{"compound": "Zr3SiO", "space_group": "Cmcm", "system": "Pb on the Zr site (site 2 of 2), x_Pb = 8.33%", "method": "r2SCAN", "density of electronic states g(E) within roughly 0.4 eV on either side of the Fermi level [states/eV per atom]": 0.472}
{"compound": "Ca2Ag3AlSn4", "space_group": "C222", "system": "Pb on the Sn site (site 3 of 3), 1 out of 12", "method": "HSE06", "density of electronic states g(E) within roughly 0.4 eV on either side of the Fermi level [states/eV per atom]": 0.180}
{"compound": "CaPd6In6", "space_group": "C2/m", "system": "neutral Pd vacancy defect (site 2 of 2), simulation box of 26 atoms", "method": "WC", "density of electronic states g(E) within roughly 0.4 eV on either side of the Fermi level [states/eV per atom]": 0.481}
{"compound": "Sc5SbTe4", "space_group": "I4/m", "system": "Br on the Te site, 1 out of 12", "method": "BEEF-vdW", "density of electronic states g(E) within roughly 0.4 eV on either side of the Fermi level [states/eV per atom]": 0.801}
{"compound": "V4AuSiC2", "space_group": "P-6m2", "system": "neutral Si-on-Au antisite, 32-atom cell", "method": "r2SCAN", "density of electronic states g(E) within roughly 0.4 eV on either side of the Fermi level [states/eV per atom]": 0.696}
{"compound": "Au4CuSn3", "space_group": "P-6m2", "method": "HSE06", "density of electronic states g(E) within roughly 0.4 eV on either side of the Fermi level [states/eV per atom]": 0.337}
{"compound": "rock-salt HfN", "space_group": "Fm-3m", "method": "rev-vdW-DF2", "density of electronic states g(E) within roughly 0.4 eV on either side of the Fermi level [states/eV per atom]": 0.293}
{"compound": "Ir7Rh", "space_group": "Fm-3m", "system": "neutral Rh vacancy, 32-atom cell", "method": "r2SCAN", "density of electronic states g(E) within roughly 0.4 eV on either side of the Fermi level [states/eV per atom]": 1.000}